First-principles data

When Na2KAs [Fm-3m, #225] is calculated with PBEsol+D3(BJ), the elastic constant C44 is 24.07 GPa, the Poisson's ratio (Hill) is 0.198, the polycrystalline P-wave velocity is 4.216 km/s, the shear sound speed (polycrystalline) is 2.588 km/s and the elastic-constant Debye temperature TD is 300.1 K.
We ran MACE-MPA-0 (machine-learned potential) on AlTa4C2As [P-6m2, #187] and found that its elastic constant C44 is 122.2 GPa, its Poisson's ratio (Hill) is 0.281, its polycrystalline P-wave velocity is 5.465 km/s, its shear sound speed (polycrystalline) is 3.016 km/s and its elastic-constant Debye temperature TD is 412.4 K.
We ran Stillinger-Weber (force field) on Zn3Hg4CdS8 [P3m1, #156] and found that its elastic constant C44 is 24.59 GPa, its Poisson's ratio (Hill) is 0.337, its polycrystalline P-wave velocity is 4.405 km/s, its shear sound speed (polycrystalline) is 2.183 km/s and its elastic-constant Debye temperature TD is 256.7 K.
When YInGa2N4 [I-4] is calculated with PET-OMat-S (machine-learned potential), the elastic constant C44 is 74.32 GPa, the Poisson's ratio (Hill) is 0.327, the polycrystalline P-wave velocity is 5.914 km/s, the shear sound speed (polycrystalline) is 2.996 km/s and the elastic-constant Debye temperature TD is 412.2 K.